First-principles data

We ran HSE06 on r2SCAN geometries on an In atom (bonded to 4 O; 3.80 Å from the defect) at an O vacancy (charge 0; the missing O was bonded to 3 In; nearest metals In at 1.6 Å, In at 2.0 Å, In at 2.1 Å, Zn at 3.6 Å and Zn at 3.6 Å) in amorphous ternary oxide containing indium and zinc in a mole ratio of 2 to 1 (remark: such values missed their lab check, which had only other elements; a learned potential made the glass) and found that its quadrupole coupling constant C_Q of ¹¹⁵In is 195 MHz. We ran r2SCAN+rVV10//rev-vdW-DF2 on the step HCOOH* → HCOO* + H* on TMM-precovered Ru(10$\bar{1}$5) (2.2 TMM/nm²) (1.35 nm² cell, tmm: trimethylenemethane) (remark: the same calculation in rev-vdW-DF2 missed its lab check on clean surfaces' barriers; the layer rearranges into a lower form than its reference; an adsorbed state may be short-lived; the layer has a lower arrangement that the search missed; the barrier may be too high, as the path starts above the reactants' lowest state; counts from the reactant's rearranged layer; the top may be too high, as its layer is in a higher form than the reactant's; the search may have missed a lower arrangement of the layer) and found that its intrinsic activation energy of the surface step, from the adsorbed reactant is 0.83 eV. We ran RPBE on r2SCAN geometries on one impact of a neutral 25 eV Ar atom on fluorinated monoclinic HfO$_2$($\bar{1}$11) surface with 18.3 F atoms per nm² (incident at 55° from the normal, on a line that passes 1.61 Å from F 1.2 Å above the top and 1.79 Å from F 0.3 Å above the top, slab at 0 K) (remark: not checked against measurements; one trajectory, not a mean; too near zero to tell its sign) and found that its E$_{final}$ − E$_{initial}$ (relaxed slab + outgoing species at rest vs. untouched slab + free projectile) is -0.19 eV. We ran one-shot HSE06 on r2SCAN+rVV10 orbitals and geometries on a free-standing (101) slab of polar orthorhombic (Pca21) Hf$_{0.5}$Zr$_{0.5}$O$_2$ with 8 cation layers (polar c axis, layer-by-layer Hf/Zr ordering, 1 adsorbed HF per face per 37 Å² surface unit cell) (remark: not checked against measurements; the bare film is only metastable; it may have no barrier to the lower form; sensitive to the arrangement of H; only metastable) and found that its ionisation energy change ΔIE from the bare film (bulk band-edge reference, two-face average) is 1.14 eV. We ran r2SCAN+rVV10 on the reaction Pb* + 2 F* + C2H6(g) → Pb vacancy + PbF(C2H5)(g) + HF(g) at a top Pb atom (originally bonded to 7 F) on (111) face of β-PbF$_2$ (surface unit cell of 1.35 nm²) (remark: this method missed its lab check on which materials etch; may include a rearrangement of the surface; the vacancy's form may be peculiar to r2SCAN+rVV10) and found that its overall reaction energy per atom removed is 4.49 eV. We ran ωB97X-D3(BJ) on the RuH(PF$_3$)$_4$···H$_2$O product complex formed by gas-phase abstraction from RuH$_2$(PF$_3$)$_4$ by OH (multiplicity = 2) and found that its scissile Ru–H bond distance is 4.36 Å, its bond order (Mayer) of the Ru–H bond broken on going from reactants to products is 0.00, its O–H separation for the bond created by the reaction is 0.96 Å and its Mayer bond order (MBO) of the O–H bond created during the reaction is 0.99. We ran harmonic transition-state theory on rev-vdW-DF2 on the reaction AlH(CH3)2* → AlH(CH3)* + CH3* on Al-terminated θ-CuAl2(001) precovered with 3.8 (Cp) per nm² (1.83 nm² cell) (remark: this method missed its lab check on clean surfaces' barriers; the barrier may be far too high, as the path may not begin at the reactant's lowest pose; the saddle has no imaginary mode on a rigid slab; the surface itself rearranges; the layer rearranges into a higher form than its reference, and a lower one may exist; the search may have missed a lower arrangement of the layer) and found that its log10 of the reactive sticking coefficient at 300 °C, neglecting site blocking by the layer is -11.6. When an F atom (in C5H5F3O2; bonded to C; one of 3 alike) of reacted trifluoroacetylacetone (enol) (turned into C6H8F3O2 (with CH3 from the slab, on Si)) on silylated SiO$_2$ (α-cristobalite, (101) face) with 2.4 –OSi(CH₃)₃ and 2.4 residual OH per nm² (coverage 0.61 × 10¹⁴ cm⁻²) is calculated with HSE06 ΔSCF on r2SCAN+rVV10 geometries (remark: not checked against measurements; one of several forms of this termination; other products may be lower), the core-level F 1s binding-energy shift (relative to F bonded to C in gaseous Htfac) is -1.38 eV. When a Zn atom (bonded to 4 O and 1 H; to 4 O without the defect; 2.24 Å from the defect) at interstitial H (charge -1; as H on metal; nearest metals Zn at 1.7 Å, Ga at 1.8 Å, Zn at 2.2 Å, Zn at 3.0 Å and Zn at 3.1 Å) in amorphous ternary oxide containing gallium and zinc in a mole ratio of 1 to 5 is calculated with LAK on r2SCAN geometries (remark: such values missed their lab check; a learned potential made the glass; usually not the lowest form at this charge; the sign means little, as η is near 1), the QCC C_Q for Zn-67 is 18.7 MHz. We ran r2SCAN-D4//ωB97X-D3(BJ) on the gas-phase dissociation Co(MeCp)(chd) → Co(chd) + MeCp (chd: 1,3-cyclohexadiene) (remark: not checked against measurements; the double hybrid and the other functionals disagree; a ground state's spin is unsure) and found that its dissociation energy at 0 K is 4.49 eV. We ran ωB97M-V/SMD//B3LYP-D4 on the second intermediate in the aqueous cleavage of the Ge-Ge bond of Ge(GeH3)(OH)2-GeH3 (a cluster model of germanium) by HF (6 further explicit waters, etchant at 1 mol/L, associative path; at this point: with the bond broken and a new group on the center) and found that its IAO net charge q(Ge) of the central atom is 1.38 e, its IAO atomic charge on the departing Ge atom is -0.37 e and its WBI of the newly formed Ge–F bond is 0.60. When the cleavage of the Sc–O bond by H$_2$O$_2$ (O–O bond retained) in water for the ScF$_2$(H$_2$O)-OSc(OH)$_2$(H$_2$O) cluster model of Sc$_2$O$_3$ (explicit solvation by 3 further H2O, 1 mol dm⁻³ etchant, mechanism in which the metal first coordinates the new ligand) is calculated with LC-ωPBE-D3(BJ)/SMD//B3LYP-D4 (remark: this method missed its lab check; the metal has fewer neighbors than in many solids, so may react far more easily than its film; the metal may hold too few waters; ωB97M-V's barriers on metals are below measured ones; forms with a further bridge, which can be much lower, were left out), the free energy of activation ΔG$_{act}$ (25 °C, max. rise from reactants or any prior minimum) is 43.4 kJ/mol and the log10 of the per-bond transition state theory rate in s⁻¹ at 25 °C in 1 M etchant is 5.2. We ran DFT-r2SCAN on Mg substituting for Al neighboring Y substituting for Al in 2H-aluminum nitride (lowest formation energy configuration for each q) (remark: not checked against measurements) and found that its lowest principal elastic dipole moment at charge 0 (positive sign: defect expands the lattice) is 14.2 eV, its middle principal value of the elastic dipole tensor P$_{ij}$ at q = 0 (positive = expands the crystal) is 25.3 eV and its largest principal value of the elastic dipole tensor in charge state 0 (positive for lattice expansion) is 26.5 eV. When Rh on Pb's site in tetragonal PbTiO3 (P4mm) is calculated with DFT-HSE06, the 0–0 transition energy for electron capture starting from charge state 0 is 1.69 eV, the reorganization energy for electron capture by the q = 0 defect is 0.60 eV, the average phonon energy ⟨ħω⟩ for electron trapping at a defect of charge 0 is 56 meV, the lower bound on the electron–phonon coupling strength (Huang–Rhys S) for electron capture at defect charge 0 is 10.7, the classical electron capture barrier ΔE$_b$ (initial charge 0) is 0.50 eV and the PL peak position for radiative electron capture by the 0 charge state is 1.09 eV. When HI on Me-amd-precovered Ir(111) (2.5 Me-amd/nm²) (1.61 nm² cell, Me-amd: N,N'-dimethylacetamidinate) is calculated with RPBE//rev-vdW-DF2 (remark: the same calculation in rev-vdW-DF2 missed its lab check on clean surfaces), the adsorption energy ΔE$_{ads}$ (exothermic negative) is 0.01 eV. When an ordered monolayer of the sulfonic acid C6H6O3S (R-SO3H → RSO3* + ½ H2, R = phenyl) on adsorbate-free Pt(111) surface (3.75 molecules/nm², 1 per cell) is calculated with rev-vdW-DF2 (remark: not checked against measurements; includes a rearrangement of the surface), the per-molecule reaction energy ΔE$_r$ (from the uncoated surface and gaseous reactant, ΔE$_r$ < 0 favorable) is -0.66 eV and the area-normalised energy of reaction between the uncoated substrate and the vapour (negative when exothermic) is -2.5 eV/nm². When calcium-doped tetragonal Hf$_{0.5}$Zr$_{0.5}$O$_2$ (space group P42/nmc) with Ca on 6.25% of its cation sites and compensating vacancies on 3.12% of its O sites (polar-phase (001) in-plane lattice, ε$_∥$ = 0%, this phase in its lowest-energy epitaxial orientation, single quasirandom Hf$_{15}$Zr$_{15}$Ca$_2$O$_{62}$ supercell) is calculated with DFT-r2SCAN (remark: the same calculation in r2SCAN+rVV10 missed its lab check; the tetragonal cell is distorted, and is tetragonal only on average), the ΔE relative to the polar Pca2_1 film is -2.0 meV per formula unit. When the substitutional Si-Ti pair (both on Cu sites) in copper (Fm$\bar{3}$m, cubic) (108-site cell, d$_{pair}$ = 3.57 Å, site-to-site distance 3.57 Å, 4 host neighbors in common) is calculated with DFT-r2SCAN, the relaxation volume change ΔV$_{rel}$ on pairing is -0.2 Å^3, the max. displacement of a matrix atom is 0.05 Å, the Si Bader charge is 0.11 e, the minimum Si-Cu distance is 2.51 Å, the off-centre shift of silicon relative to its lattice site is 0.01 Å and the Ti Bader charge is 1.38 e. We ran PBE0-D3(BJ)//ωB97X-D3(BJ) on the gas-phase dissociative ionization e⁻ + LaCl2(NHtBu) → LaCl(NHtBu) + Cl⁺ + 2 e⁻ (remark: not checked against measurements) and found that its thermodynamic energy threshold E$_{thr}$ at 0 K is 18.25 eV. We ran TASK on an N vacancy near the interface of SiO2 on the polar faces of GaN (1.3 Å into the GaN from interface 1, the Ga face, (0001), of GaN against SiO2) (remark: one site in one model; the defect moves or rebonds away from this site; includes a wider rearrangement of the stack; an unsure charge correction; the same calculation in HSE06 missed its lab check) and found that its thermodynamic charge transition level ε(+3/+1) referenced to the GaN valence band maximum is 1.77 eV. We ran DFT-r2SCAN on an extra Be atom in organosilicate glass (SiCOH) with two methyl groups to three Si (charge 0, mean over cells' lowest sites) (remark: the glass is a bond-switching model) and found that its net Bader charge of Be is 1.73 e and its total spin magnetic moment is 0.0 Bohr magnetons. We ran HSE06 on r2SCAN+rVV10 geometries on barium-doped Hf$_{0.5}$Zr$_{0.5}$O$_2$ in the polar Pca2_1 phase, Ba on 6.25% of cation sites with compensating V_O on 3.12% of O sites ((001) epitaxial film, +2% biaxial strain, alloy modeled by one Hf$_{15}$Zr$_{15}$Ba$_2$O$_{62}$ SQS, polarization reversal of 32 formula units along the lowest path found without constraints) (remark: not checked against measurements) and found that its barrier height for polarization switching is 27.8 meV per formula unit. When a surface Mo atom (bonded to O and 10 Mo, and to 2 F of the adsorbate; 1.1 Å below the adsorbate-free surface's top heavy atom) beside reacted ClF3 (split into Cl (on Mo) and 3 × F (on Mo)) on Mo(110)-(2×1) with 0.5 ML of O in threefold hollow sites (coverage 0.89 × 10¹⁴ cm⁻²) is calculated with RPBE ΔSCF on r2SCAN+rVV10 geometries (remark: its lab check passed, but had no case like this; other products may be lower), the E$_B$(Mo 3d5/2) (E$_F$ = 0, calibrated to one experimental line) is 228.50 eV and the E$_B$(Mo 3d5/2) − E$_B$(substrate Mo 3d5/2) is 0.60 eV. We ran r2SCAN+rVV10 on an α-In$_2$Se$_3$-type single layer of AlGaSe$_2$Te whose five atomic planes run Se, Al, Te, Ga, Se from the bottom up (polar initial geometry, 4-coordinated metal lower and 6-coordinated metal upper, then relaxed) (remark: not checked against measurements; rough, as the gap is nearly or fully closed; the polar form is unstable; another form is lower than the polar one) and found that its theoretical band gap is 0.14 eV. We ran r2SCAN on r2SCAN+rVV10 geometries on an O atom (in CH2O; bonded to C, and to Si of the surface) of reacted HCHO (inserted into a surface Si-Si bond) on chlorine-passivated Si(100)-2×1 surface with a single Cl on every dimer atom (coverage 0.85 × 10¹⁴ cm⁻²) (remark: other products may be lower) and found that its ground-state Bader charge of O is -1.38 e, its final-state partial charge on O from Bader analysis, including the charge of the core hole is -0.82 e and its adsorbate Bader electron gain in the core-hole state (overstates charge transfer) is 0.35. We ran DD-PBE0 on HSE06 geometries on Fe on Ga's site next to Mg on Ga's site in wurtzite GaN (P63mc) (charge -1, spin 5/2, about Cs symmetry, nucleus: Fe with 4 N at 1.92 to 1.98 Å, part of the defect and with the most spin) and found that its N↑ − N↓ in the atom's Voronoi cell is 4.052 electrons. We ran DFT-HSE06 on Ge on La's site next to N on O's site in hexagonal La2O3 (P-3m1) (charge +1, spin 1/2, on the O site with 4 La at a mean 2.39 Å, about C1 symmetry, nucleus: La with 6 O at 2.35 to 2.75 Å and 1 N at 2.61 Å, 2.61 Å from the atom with the most spin) (remark: this charge is never the stable one; the isotropic part lacks core polarization) and found that its smallest-magnitude principal value of the HFC tensor A(¹³⁹La) is -4.54 MHz, its lanthanum-139 principal hyperfine constant A$_2$ (second largest in magnitude) is -5.63 MHz and its largest-magnitude principal value of the HFC tensor A(¹³⁹La) is 17.9 MHz. When an In atom (with a share of the trapped electrons; neighbours O at 2.14, 2.17, 2.21 and 2.39 Å; H at 2.30 Å; nearest metal Zn at 2.88 Å; 1.89 Å from the defect) at an O vacancy with one H 2.6 Å away (charge -1; as H on metal; the missing O was bonded to 2 In and 2 Zn; the metals nearest to the vacant site are Zn at 1.6 Å, In at 1.9 Å, In at 2.1 Å, Zn at 2.5 Å and Zn at 3.5 Å) in amorphous In-Ga-Zn oxide (In:Ga:Zn = 2:1:1) is calculated with LAK ΔSCF on r2SCAN geometries (remark: not checked against measurements; a learned potential made the glass; metals trap two of the electrons, and in HSE06 such forms are almost never as stable as charge +1; without the cell's charged background, about 0.2 eV higher per unit of positive charge), the In 3d core-level shift (CLS) from the mean In binding energy in the pristine film is 0.03 eV. When Si$_3$Ge:Cd (P-4m2, [Cd] = 7.5×10²⁰ cm⁻³, 6.25% of Ge sites) (ordered alloy, periodically repeated neutral dopants, lattice constants fixed at the undoped r2SCAN values, no SOC) is calculated with HSE06 on r2SCAN geometries (remark: not checked against measurements; its carriers are neither clearly free nor bound; the valence band edge is ill-defined), the theoretical average energy above E$_v$ of the dopant-induced gap band in the majority-spin channel is 0.17 eV, the theoretical minimum energy E$_{min}$ of the impurity-derived majority-spin gap states (vs. VBM) is -0.01 eV, the theoretical top of the majority-spin in-gap impurity band relative to the VBM is 0.33 eV, the filling fraction of the dopant-induced majority-spin band in the gap is 49 %, the percentage cadmium character of the dopant-induced in-gap band in the majority spin channel is 12 % and the combined contribution of the sites adjacent to the Cd dopant to the spin-majority defect band in the gap is 22 %. When the surface reaction Si$_3$H$_8$* → SiH$_3$SiHSiH$_3$* + H* over CoSi(100) (Co/Si termination) at an iPr-amd coverage of 1.3 per nm² (1.56 nm² cell, iPr-amd: N,N'-diisopropylacetamidinate) is calculated with harmonic transition-state theory on RPBE//rev-vdW-DF2 (remark: an adsorbate has partly split; an adsorbed state may be short-lived; it may split as it lands), the log10 of the rate constant of the forward reaction in s⁻¹ at 200 °C is 10.7, the log10 of the rate constant of the forward reaction in s⁻¹ at 300 °C is 11.1 and the log10 of the rate constant of the forward reaction in s⁻¹ at 400 °C is 11.5. We ran DFT-HSE06 on interstitial O near the interface of HfO$_2$/SiO$_2$ on Si(110) (4.0 Å into the amorphous HfO2 from interface 3, the second interface of SiO2 with HfO2, bonded to 2 Hf + 1 O at charge 0, bonded to 3 Hf at charge -2) (remark: one site in one model; one charge is only metastable; the defect moves or rebonds away from this site; its depth differs with its charge; this method missed its lab check) and found that its energy of the 0/-2 charge transition level above the valence-band maximum of silicon is -1.42 eV, its E$_C$ − E$_t$ (0/-2, Si) is 2.54 eV, its 0/-2 trap level above the valence band edge of amorphous HfO$_2$ is 1.29 eV, its thermodynamic transition level (0/-2), energy below the conduction band minimum of amorphous HfO$_2$ is 4.27 eV, its 0/-2 trap level above the valence band edge of amorphous SiO$_2$ is 1.83 eV and its thermodynamic transition level (0/-2), energy below the conduction band minimum of amorphous SiO$_2$ is 5.65 eV. When Ge(100) slab with Cl surface coverage of 9.4 atoms per square nanometre, built from the bare p(2×2) surface with buckled dimers (surface unit cell of 1.28 nm²) is calculated with r2SCAN+rVV10 (remark: a rebuilt layer, which a real surface needn't reach), the number of back bonds broken in the simulation cell is 6.